Relaxed structures from a DFT study of GaMe3 adsorbed on bare Si(111), with adatoms and rest atoms (2×2)

They can include metastable forms and reference structures, such as a clean host or a free molecule. Learned potentials proposed many of the starting structures, and made any amorphous part.

A slab (C3GaH21Si75), relaxed in r2SCAN+rVV10 with the first 36 atoms held:
100
Lattice="13.3149 0 0 -6.6574 11.531 0 0 0 31" pbc="T T F"
H 2.221 0.004 5
H 8.894 0.004 5.002
H 5.543 1.939 5.002
H 12.199 1.91 5.002
H 2.236 3.848 5.002
H 8.879 3.847 5
H -1.115 5.782 5.002
H 5.541 5.754 5.002
H -4.421 7.691 5.002
H 2.221 7.691 5
H -1.116 9.598 5.002
H 5.543 9.626 5.002
Si 2.219 0 6.497
Si 8.877 0 6.497
Si -1.11 1.922 6.497
Si 5.548 1.922 6.497
Si 2.219 3.844 6.497
Si 8.877 3.844 6.497
Si -1.11 5.766 6.497
Si 5.548 5.766 6.497
Si -4.438 7.687 6.497
Si 2.219 7.687 6.497
Si -1.11 9.609 6.497
Si 5.548 9.609 6.497
Si 0 0 7.282
Si 6.657 0 7.282
Si 3.329 1.922 7.282
Si 9.986 1.922 7.282
Si 0 3.844 7.282
Si 6.657 3.844 7.282
Si -3.329 5.766 7.282
Si 3.329 5.766 7.282
Si 0 7.687 7.282
Si 6.657 7.687 7.282
Si -3.329 9.609 7.282
Si 3.329 9.609 7.282
Si 0.066 0.001 9.627
Si 3.298 1.867 9.627
Si 9.951 1.985 9.625
Si 6.731 3.846 9.625
Si 9.952 5.704 9.625
Si 3.295 5.829 9.625
Si 0.074 7.688 9.625
Si 3.293 9.548 9.625
Si -3.359 9.666 9.627
Si 6.662 0.001 9.668
Si 0 3.847 9.667
Si 6.657 7.686 9.667
Si 11.09 0.001 10.068
Si 4.443 3.851 10.068
Si -2.214 7.682 10.068
Si 4.456 0.001 10.51
Si 1.103 1.937 10.511
Si 7.761 1.911 10.519
Si -2.203 3.844 10.519
Si 1.105 5.753 10.52
Si 7.762 5.779 10.519
Si 4.454 7.689 10.52
Si 1.103 9.622 10.52
Si 7.76 9.596 10.51
Si 11.096 0.003 12.331
Si 4.443 3.851 12.331
Si -2.212 7.689 12.331
Si 4.35 0.002 12.913
Si 1.16 1.843 12.914
Si 7.843 2.048 12.923
Si 10.955 3.846 12.923
Si 7.843 5.641 12.923
Si 1.185 5.891 12.925
Si 4.295 7.689 12.924
Si 1.186 9.486 12.925
Si -5.5 9.689 12.912
Si 8.985 0.001 13.452
Si 12.137 1.824 13.459
Si 5.501 2.035 13.457
Si 2.345 3.857 13.462
Si 5.499 5.678 13.451
Si -1.159 5.858 13.451
Si -4.313 7.676 13.457
Si -1.157 9.499 13.462
Si 5.478 9.71 13.461
Si 2.223 0 13.904
Si 8.88 3.844 14.034
Si 2.221 7.688 14.035
Si 11.098 0.002 14.745
Si 4.447 3.845 14.744
Si -2.218 7.685 14.744
Ga -4.436 11.529 16.458
H -0.198 0.965 16.607
H 4.269 1.608 16.598
H 2.744 2.538 16.648
H -4.076 8.95 16.607
H 6.42 10.71 16.612
H -2.504 9.798 16.65
C 0.291 0.063 16.98
C 3.249 1.631 16.989
C -3.541 9.821 16.993
H 0.219 0.067 18.071
H 3.308 1.67 18.081
H -3.536 9.755 18.085

A slab (C3GaH21Si75), relaxed in r2SCAN+rVV10 with the first 36 atoms held:
100
Lattice="13.3149 0 0 -6.6574 11.531 0 0 0 31" pbc="T T F"
H 2.221 0.004 5
H 8.894 0.004 5.002
H 5.543 1.939 5.002
H 12.199 1.91 5.002
H 2.236 3.848 5.002
H 8.879 3.847 5
H -1.115 5.782 5.002
H 5.541 5.754 5.002
H -4.421 7.691 5.002
H 2.221 7.691 5
H -1.116 9.598 5.002
H 5.543 9.626 5.002
Si 2.219 0 6.497
Si 8.877 0 6.497
Si -1.11 1.922 6.497
Si 5.548 1.922 6.497
Si 2.219 3.844 6.497
Si 8.877 3.844 6.497
Si -1.11 5.766 6.497
Si 5.548 5.766 6.497
Si -4.438 7.687 6.497
Si 2.219 7.687 6.497
Si -1.11 9.609 6.497
Si 5.548 9.609 6.497
Si 0 0 7.282
Si 6.657 0 7.282
Si 3.329 1.922 7.282
Si 9.986 1.922 7.282
Si 0 3.844 7.282
Si 6.657 3.844 7.282
Si -3.329 5.766 7.282
Si 3.329 5.766 7.282
Si 0 7.687 7.282
Si 6.657 7.687 7.282
Si -3.329 9.609 7.282
Si 3.329 9.609 7.282
Si 0.068 0.002 9.625
Si 3.297 1.865 9.625
Si 9.952 1.985 9.627
Si 6.73 3.845 9.627
Si 9.952 5.705 9.626
Si 3.295 5.829 9.627
Si 0.073 7.689 9.627
Si 3.294 9.548 9.627
Si -3.36 9.668 9.625
Si 6.665 0.002 9.664
Si -0.001 3.85 9.664
Si 6.656 7.684 9.664
Si 11.094 0.001 10.069
Si 4.441 3.847 10.069
Si -2.216 7.685 10.069
Si 4.461 0.001 10.504
Si 1.101 1.941 10.504
Si 7.761 1.911 10.52
Si -2.203 3.844 10.52
Si 1.105 5.754 10.521
Si 7.762 5.78 10.52
Si 4.455 7.689 10.521
Si 1.103 9.623 10.52
Si 7.758 9.592 10.504
Si 11.094 0.005 12.336
Si 4.447 3.855 12.335
Si -2.21 7.687 12.335
Si 4.349 0.004 12.899
Si 1.161 1.845 12.9
Si 7.845 2.049 12.926
Si 10.953 3.849 12.925
Si 7.843 5.641 12.925
Si 1.184 5.894 12.926
Si 4.296 7.689 12.925
Si 1.189 9.487 12.925
Si -5.498 9.691 12.9
Si 8.986 0.002 13.456
Si 12.143 1.832 13.458
Si 5.503 2.029 13.457
Si 2.338 3.856 13.458
Si 5.5 5.678 13.455
Si -1.159 5.859 13.455
Si -4.319 7.679 13.458
Si -1.153 9.509 13.458
Si 5.485 9.706 13.458
Si 2.223 0.002 13.874
Si 8.88 3.845 14.037
Si 2.223 7.69 14.037
Si 11.097 0.003 14.739
Si 4.443 3.848 14.739
Si -2.214 7.688 14.739
H 4.705 0.849 16.436
H 0.256 1.713 16.449
Ga -4.427 11.529 16.44
H 1.799 2.576 16.491
H -4.905 8.959 16.464
H 6.882 9.85 16.475
H -1.978 10.612 16.492
C 1.269 1.693 16.859
C -5.409 9.845 16.858
C -2.476 11.516 16.854
H 4.317 0.018 17.939
H 1.181 1.796 17.945
H -5.47 9.727 17.945

A slab (C3GaH21Si75), relaxed in r2SCAN+rVV10 with the first 36 atoms held:
100
Lattice="13.3149 0 0 -6.6574 11.531 0 0 0 31" pbc="T T F"
H 2.221 0.004 5
H 8.894 0.004 5.002
H 5.543 1.939 5.002
H 12.199 1.91 5.002
H 2.236 3.848 5.002
H 8.879 3.847 5
H -1.115 5.782 5.002
H 5.541 5.754 5.002
H -4.421 7.691 5.002
H 2.221 7.691 5
H -1.116 9.598 5.002
H 5.543 9.626 5.002
Si 2.219 0 6.497
Si 8.877 0 6.497
Si -1.11 1.922 6.497
Si 5.548 1.922 6.497
Si 2.219 3.844 6.497
Si 8.877 3.844 6.497
Si -1.11 5.766 6.497
Si 5.548 5.766 6.497
Si -4.438 7.687 6.497
Si 2.219 7.687 6.497
Si -1.11 9.609 6.497
Si 5.548 9.609 6.497
Si 0 0 7.282
Si 6.657 0 7.282
Si 3.329 1.922 7.282
Si 9.986 1.922 7.282
Si 0 3.844 7.282
Si 6.657 3.844 7.282
Si -3.329 5.766 7.282
Si 3.329 5.766 7.282
Si 0 7.687 7.282
Si 6.657 7.687 7.282
Si -3.329 9.609 7.282
Si 3.329 9.609 7.282
Si 0.065 0.002 9.626
Si 3.297 1.867 9.626
Si 9.951 1.985 9.625
Si 6.73 3.846 9.625
Si 9.952 5.705 9.624
Si 3.295 5.83 9.625
Si 0.072 7.688 9.625
Si 3.293 9.549 9.624
Si -3.36 9.666 9.626
Si 6.662 0.002 9.668
Si -0.001 3.848 9.668
Si 6.657 7.686 9.668
Si 11.089 0.001 10.068
Si 4.442 3.851 10.067
Si -2.215 7.682 10.068
Si 4.455 0.001 10.51
Si 1.102 1.937 10.51
Si 7.76 1.911 10.519
Si -2.204 3.845 10.519
Si 1.104 5.755 10.519
Si 7.761 5.78 10.519
Si 4.453 7.69 10.519
Si 1.103 9.623 10.519
Si 7.76 9.597 10.51
Si 11.096 0.006 12.331
Si 4.443 3.852 12.329
Si -2.215 7.691 12.331
Si 4.348 0.004 12.913
Si 1.158 1.846 12.913
Si 7.841 2.049 12.924
Si 10.953 3.848 12.923
Si 7.842 5.644 12.923
Si 1.182 5.894 12.923
Si 4.295 7.691 12.923
Si 1.185 9.488 12.923
Si -5.501 9.691 12.913
Si 8.984 0.003 13.452
Si 12.136 1.827 13.46
Si 5.499 2.037 13.458
Si 2.343 3.86 13.459
Si 5.498 5.678 13.45
Si -1.161 5.861 13.452
Si -4.314 7.678 13.46
Si -1.157 9.502 13.46
Si 5.477 9.712 13.461
Si 2.22 0.003 13.903
Si 8.878 3.846 14.034
Si 2.22 7.69 14.034
Si 11.096 0.004 14.745
Si 4.441 3.848 14.744
Si -2.217 7.689 14.745
Ga 2.22 0.002 16.458
H -0.213 0.913 16.617
H 4.225 1.654 16.619
H 2.685 2.558 16.615
H -4.011 8.97 16.618
H -2.457 9.852 16.614
H 6.432 10.658 16.614
C 0.29 0.015 16.985
C 3.196 1.667 16.986
C -3.485 9.854 16.985
H 0.221 0.014 18.077
H 3.229 1.727 18.078
H -3.448 9.795 18.077

A slab (C3GaH21Si75), relaxed in r2SCAN+rVV10 with the first 36 atoms held:
100
Lattice="13.3149 0 0 -6.6574 11.531 0 0 0 31" pbc="T T F"
H 2.221 0.004 5
H 8.894 0.004 5.002
H 5.543 1.939 5.002
H 12.199 1.91 5.002
H 2.236 3.848 5.002
H 8.879 3.847 5
H -1.115 5.782 5.002
H 5.541 5.754 5.002
H -4.421 7.691 5.002
H 2.221 7.691 5
H -1.116 9.598 5.002
H 5.543 9.626 5.002
Si 2.219 0 6.497
Si 8.877 0 6.497
Si -1.11 1.922 6.497
Si 5.548 1.922 6.497
Si 2.219 3.844 6.497
Si 8.877 3.844 6.497
Si -1.11 5.766 6.497
Si 5.548 5.766 6.497
Si -4.438 7.687 6.497
Si 2.219 7.687 6.497
Si -1.11 9.609 6.497
Si 5.548 9.609 6.497
Si 0 0 7.282
Si 6.657 0 7.282
Si 3.329 1.922 7.282
Si 9.986 1.922 7.282
Si 0 3.844 7.282
Si 6.657 3.844 7.282
Si -3.329 5.766 7.282
Si 3.329 5.766 7.282
Si 0 7.687 7.282
Si 6.657 7.687 7.282
Si -3.329 9.609 7.282
Si 3.329 9.609 7.282
Si 0.071 0.001 9.625
Si 3.292 1.862 9.628
Si 9.952 1.983 9.625
Si 6.728 3.844 9.626
Si 9.952 5.705 9.626
Si 3.294 5.827 9.626
Si 0.071 7.688 9.625
Si 3.296 9.552 9.627
Si -3.364 9.671 9.626
Si 6.66 0.001 9.665
Si 0.001 3.846 9.666
Si 6.657 7.689 9.665
Si 11.1 0.004 10.072
Si 4.438 3.844 10.066
Si -2.219 7.688 10.064
Si 4.457 0.001 10.511
Si 1.099 1.937 10.52
Si 7.761 1.909 10.518
Si -2.202 3.842 10.515
Si 1.102 5.753 10.518
Si 7.759 5.781 10.514
Si 4.454 7.688 10.515
Si 1.102 9.623 10.514
Si 7.758 9.597 10.518
Si 11.098 0.004 12.339
Si 4.441 3.846 12.334
Si -2.218 7.693 12.331
Si 4.307 0.003 12.911
Si 1.18 1.802 12.926
Si 7.84 2.048 12.922
Si 10.957 3.847 12.918
Si 7.839 5.649 12.915
Si 1.182 5.89 12.922
Si 4.295 7.685 12.917
Si 1.18 9.484 12.915
Si -5.474 9.733 12.922
Si 5.497 2.018 13.449
Si 2.328 3.846 13.45
Si 5.495 5.673 13.449
Si -1.162 5.862 13.445
Si -4.327 7.69 13.449
Si -1.162 9.517 13.447
Si 5.494 9.697 13.446
Si 2.321 11.528 13.447
Si 12.148 1.829 13.474
Si 2.234 0.001 14.014
Si 8.878 3.853 14.021
Si 2.22 7.69 14.03
Si 4.439 3.845 14.732
Si -2.216 7.686 14.73
Si 4.389 11.469 14.745
H 0.263 3.543 15.777
H -1.411 4.145 15.927
C -0.654 3.494 16.367
H 9.419 2.119 16.546
H 0.842 0.234 16.612
Ga 11.986 1.652 16.63
C -0.045 0.28 17.245
C 10.077 1.563 17.214
H 6.182 10.812 17.321
H 9.684 0.558 17.365
H -0.423 3.878 17.366
H 0.268 0.59 18.248
H 10.086 2.072 18.186

A slab (C3GaH21Si75), relaxed in r2SCAN+rVV10 with the first 36 atoms held:
100
Lattice="13.3149 0 0 -6.6574 11.531 0 0 0 31" pbc="T T F"
H 2.221 0.004 5
H 8.894 0.004 5.002
H 5.543 1.939 5.002
H 12.199 1.91 5.002
H 2.236 3.848 5.002
H 8.879 3.847 5
H -1.115 5.782 5.002
H 5.541 5.754 5.002
H -4.421 7.691 5.002
H 2.221 7.691 5
H -1.116 9.598 5.002
H 5.543 9.626 5.002
Si 2.219 0 6.497
Si 8.877 0 6.497
Si -1.11 1.922 6.497
Si 5.548 1.922 6.497
Si 2.219 3.844 6.497
Si 8.877 3.844 6.497
Si -1.11 5.766 6.497
Si 5.548 5.766 6.497
Si -4.438 7.687 6.497
Si 2.219 7.687 6.497
Si -1.11 9.609 6.497
Si 5.548 9.609 6.497
Si 0 0 7.282
Si 6.657 0 7.282
Si 3.329 1.922 7.282
Si 9.986 1.922 7.282
Si 0 3.844 7.282
Si 6.657 3.844 7.282
Si -3.329 5.766 7.282
Si 3.329 5.766 7.282
Si 0 7.687 7.282
Si 6.657 7.687 7.282
Si -3.329 9.609 7.282
Si 3.329 9.609 7.282
Si 0.047 0.001 9.609
Si 3.291 1.872 9.627
Si 9.957 1.975 9.614
Si 6.734 3.837 9.633
Si 9.956 5.697 9.632
Si 3.299 5.836 9.633
Si 0.077 7.697 9.633
Si 3.299 9.556 9.614
Si -3.366 9.661 9.627
Si 6.676 0.002 9.668
Si -0.007 3.854 9.668
Si 6.65 7.679 9.668
Si 11.088 0 10.065
Si 4.442 3.85 10.071
Si -2.215 7.682 10.071
Si 4.461 0.001 10.477
Si 1.089 1.935 10.492
Si 7.771 1.908 10.536
Si -2.206 3.833 10.534
Si 1.106 5.756 10.521
Si 7.763 5.777 10.521
Si 4.452 7.699 10.534
Si 1.113 9.626 10.536
Si 7.747 9.598 10.492
Si 11.095 0 12.296
Si 4.455 3.86 12.344
Si -2.201 7.68 12.344
Si 4.418 0.004 12.871
Si 1.084 1.898 12.889
Si 7.882 2.015 12.946
Si 10.967 3.814 12.943
Si 7.844 5.633 12.93
Si 1.185 5.902 12.93
Si 4.311 7.724 12.943
Si 1.225 9.524 12.947
Si 7.742 9.637 12.888
Si 9.086 0.005 13.525
Si 12.076 1.751 13.525
Si 5.534 2.044 13.463
Si 2.34 3.863 13.46
Si 5.498 5.697 13.451
Si -1.16 5.84 13.451
Si -4.317 7.672 13.461
Si -1.122 9.493 13.463
Si 5.422 9.784 13.527
Si 2.216 0.002 13.666
Si 8.885 3.84 14.037
Si 2.229 7.696 14.035
Si 4.451 3.861 14.743
Si -2.207 7.675 14.743
Si 4.428 11.519 14.991
C 2.211 0 15.554
H 2.712 0.89 15.941
H -3.934 10.648 15.941
H -5.474 11.522 15.924
Ga 11.201 0.218 17.38
H 9.491 2.114 17.624
H 6.446 10.064 17.841
C 9.833 1.302 18.266
C 6.031 10.927 18.36
H 0.172 0.136 18.472
H 8.97 0.663 18.476
H 10.191 1.707 19.213
H 5.717 10.63 19.362

A slab (C3GaH21Si75), relaxed in r2SCAN+rVV10 with the first 36 atoms held:
100
Lattice="13.3149 0 0 -6.6574 11.531 0 0 0 31" pbc="T T F"
H 2.221 0.004 5
H 8.894 0.004 5.002
H 5.543 1.939 5.002
H 12.199 1.91 5.002
H 2.236 3.848 5.002
H 8.879 3.847 5
H -1.115 5.782 5.002
H 5.541 5.754 5.002
H -4.421 7.691 5.002
H 2.221 7.691 5
H -1.116 9.598 5.002
H 5.543 9.626 5.002
Si 2.219 0 6.497
Si 8.877 0 6.497
Si -1.11 1.922 6.497
Si 5.548 1.922 6.497
Si 2.219 3.844 6.497
Si 8.877 3.844 6.497
Si -1.11 5.766 6.497
Si 5.548 5.766 6.497
Si -4.438 7.687 6.497
Si 2.219 7.687 6.497
Si -1.11 9.609 6.497
Si 5.548 9.609 6.497
Si 0 0 7.282
Si 6.657 0 7.282
Si 3.329 1.922 7.282
Si 9.986 1.922 7.282
Si 0 3.844 7.282
Si 6.657 3.844 7.282
Si -3.329 5.766 7.282
Si 3.329 5.766 7.282
Si 0 7.687 7.282
Si 6.657 7.687 7.282
Si -3.329 9.609 7.282
Si 3.329 9.609 7.282
Si 3.305 1.864 9.629
Si 9.958 1.995 9.633
Si 6.734 3.853 9.633
Si 9.958 5.715 9.616
Si 3.283 5.829 9.633
Si 0.062 7.689 9.616
Si 3.286 9.549 9.633
Si -3.352 9.653 9.608
Si -6.593 11.525 9.629
Si -0.006 3.858 9.671
Si 6.654 7.673 9.663
Si 0.017 11.529 9.664
Si 11.09 0.002 10.071
Si 4.442 3.852 10.07
Si -2.215 7.685 10.074
Si 1.101 1.939 10.491
Si 7.762 1.913 10.519
Si -2.204 3.857 10.537
Si 1.094 5.761 10.537
Si 7.772 5.782 10.533
Si 4.452 7.689 10.519
Si 1.096 9.615 10.533
Si 7.764 9.581 10.484
Si -2.19 11.521 10.485
Si 11.086 0.013 12.344
Si 4.441 3.865 12.343
Si -2.216 7.693 12.302
Si 1.125 1.902 12.896
Si 7.848 2.054 12.928
Si 10.963 3.902 12.949
Si 7.863 5.673 12.942
Si 1.131 5.912 12.949
Si 4.288 7.688 12.928
Si 1.149 9.484 12.942
Si -5.509 9.604 12.875
Si -2.231 11.5 12.876
Si 12.112 1.853 13.471
Si 5.503 2.034 13.454
Si 2.332 3.893 13.471
Si 5.514 5.687 13.451
Si -1.215 5.953 13.54
Si -4.228 7.669 13.534
Si -1.193 9.425 13.536
Si 5.48 9.707 13.456
Si 2.312 11.524 13.452
Si -4.429 11.519 13.666
Si 8.877 3.854 14.035
Si 2.215 7.695 14.035
Si 4.452 3.858 14.744
Si 4.424 11.529 14.745
Si -2.22 7.696 14.967
Ga -4.22 11.157 16.038
H 4.88 0.387 16.364
H 7.423 9.232 16.359
C -2.221 7.697 16.847
C 3.989 0.347 16.992
C -5.584 10.091 16.958
H 6.842 10.709 17.109
H -2.747 6.814 17.217
H -1.195 7.679 17.217
H -2.717 8.587 17.24
H 3.76 1.374 17.297
H -5.239 9.743 17.933
H -2.449 11.304 17.894

A slab (C3GaH21Si75), relaxed in r2SCAN+rVV10 with the first 36 atoms held:
100
Lattice="13.3149 0 0 -6.6574 11.531 0 0 0 31" pbc="T T F"
H 2.221 0.004 5
H 8.894 0.004 5.002
H 5.543 1.939 5.002
H 12.199 1.91 5.002
H 2.236 3.848 5.002
H 8.879 3.847 5
H -1.115 5.782 5.002
H 5.541 5.754 5.002
H -4.421 7.691 5.002
H 2.221 7.691 5
H -1.116 9.598 5.002
H 5.543 9.626 5.002
Si 2.219 0 6.497
Si 8.877 0 6.497
Si -1.11 1.922 6.497
Si 5.548 1.922 6.497
Si 2.219 3.844 6.497
Si 8.877 3.844 6.497
Si -1.11 5.766 6.497
Si 5.548 5.766 6.497
Si -4.438 7.687 6.497
Si 2.219 7.687 6.497
Si -1.11 9.609 6.497
Si 5.548 9.609 6.497
Si 0 0 7.282
Si 6.657 0 7.282
Si 3.329 1.922 7.282
Si 9.986 1.922 7.282
Si 0 3.844 7.282
Si 6.657 3.844 7.282
Si -3.329 5.766 7.282
Si 3.329 5.766 7.282
Si 0 7.687 7.282
Si 6.657 7.687 7.282
Si -3.329 9.609 7.282
Si 3.329 9.609 7.282
Si 0.061 0.003 9.627
Si 3.309 1.967 9.632
Si 9.946 1.983 9.629
Si 9.982 5.716 9.616
Si 0.087 7.692 9.62
Si 3.299 9.531 9.644
Si -3.394 9.603 9.587
Si 0.074 11.529 9.623
Si 6.651 3.846 9.65
Si -0.018 3.856 9.676
Si 3.327 5.772 9.669
Si 6.633 7.701 9.653
Si -2.182 7.692 10.114
Si -2.196 11.515 10.131
Si 4.429 11.527 10.077
Si 7.774 5.79 10.38
Si 1.099 1.935 10.486
Si 7.753 1.931 10.507
Si 11.085 3.838 10.548
Si 4.438 3.853 10.479
Si 1.109 5.76 10.501
Si 1.104 9.617 10.542
Si 7.751 9.6 10.522
Si 4.448 7.67 10.561
Si -2.273 7.712 12.383
Si -2.269 11.48 12.404
Si 4.428 11.525 12.352
Si 7.758 5.728 12.704
Si 4.412 3.85 12.849
Si 1.107 1.933 12.878
Si 7.765 1.942 12.908
Si 1.1 5.891 12.877
Si -5.49 9.648 12.948
Si 10.895 3.862 12.974
Si 4.349 7.646 12.979
Si 1.145 9.502 12.965
Si 5.444 1.775 13.449
Si 12.097 1.822 13.491
Si -1.215 5.873 13.467
Si -4.345 7.628 13.457
Si 5.477 9.707 13.482
Si 2.332 11.511 13.463
Si 2.364 0.051 13.556
Si 2.161 3.908 13.643
Si -1.212 9.591 13.58
Si 5.636 5.723 13.727
Si 8.678 3.911 13.858
Si 2.195 7.663 14.007
Si -2.263 7.629 14.812
Si 4.425 11.518 14.76
Si 4.468 0.046 14.868
C 2.209 3.88 15.529
Ga 7.007 4.939 15.729
H 2.728 2.988 15.889
H 1.199 3.888 15.944
H 2.738 4.761 15.899
H 6.04 2.557 16.189
H 7.846 7.374 16.205
C 7.844 6.423 16.737
C 6.268 3.44 16.784
H 8.872 6.178 17.012
H 5.349 3.772 17.275
H 6.991 3.164 17.556
H 7.265 6.548 17.656
